Calculated properties

- Ag1 Al3 As2 Te2 (P-4m2, no. 115), -1.6% biaxial strain in the (100) plane: r²SCAN calculated band gap 1.00 eV
- Ca6 Se8 Zr1 (Fm-3m, no. 225), at 2 GPa: PBEsol0 calculated band gap 3.04 eV
- α-PbO2-type GeO2 (Pbcn): TM calculated band gap 2.06 eV [lab value: GeO2 (rutile, P42/mnm): band gap 4.68 eV]
- L12 ZnPt3 (Pm-3m, no. 221), on the lattice of CoPt3: WC calculated band gap 0.00 eV
- M-type LuTaO4 (C2/c), -1.6% biaxial strain in the (001) plane: TASK calculated band gap 5.12 eV
- W2Ru (Cmmm): AM05 calculated band gap 0.00 eV
- K1 P3 Zn4 (R-3m, no. 166): PBEsol+U calculated band gap 0.55 eV
- Nb1 Ti1 (Fd-3m, no. 227): HSE06 calculated band gap 0.00 eV
- cubic perovskite BaNbO3, at 5 GPa: PBEsol+SOC calculated band gap 0.00 eV
- kesterite-type Cu2ZnSnS4, -1.2% biaxial strain in the (001) plane: PBEsol+D3(BJ) calculated band gap 0.32 eV
- Ce1 Cl6 Cs1 K2 (R3, no. 146): HSE06 calculated band gap 4.86 eV
- As2 O6 S1 (C2/c, no. 15): RS-DDH calculated band gap 6.41 eV